Calculated properties

Calculations on a free-standing ZrO2 slab (parent phase: polar orthorhombic Pca21, orientation: (111), cation layers: 5) (polar c direction, ε∥ = +3% (biaxial), each 49 Å² cell carrying 1 extra OH⁻ on its positive surface and 1 extra H⁺ on its negative surface) with r2SCAN+rVV10 (remark: not checked against measurements) yield an in-plane stress along the cell's 7.39 Å edge (of the equally strained bulk crystal, positive if tensile) of 8.37 GPa, an in-plane stress perpendicular to the cell's 7.39 Å edge (of the equally strained bulk crystal, positive if tensile) of 8.00 GPa, an in-plane shear stress magnitude along the cell's 7.39 Å edge (of the equally strained bulk crystal) of 1.00 GPa, a surface stress along the cell's 7.39 Å edge (positive if tensile) of 3.51 N/m, a surface stress perpendicular to the cell's 7.39 Å edge (positive if tensile) of 2.26 N/m and a magnitude of the shear surface stress along the cell's 7.39 Å edge of 0.46 N/m.